PBE gives rhombohedral C3NTi4 (#166) a cell volume per atom of 10.0 A^3/atom. PET-OMat-S (machine-learned potential) predicts that monoclinic Ge3Pb4Si (#6) (remark: without LO-TO splitting) has a highest optical phonon frequency at Γ of 304 cm^-1.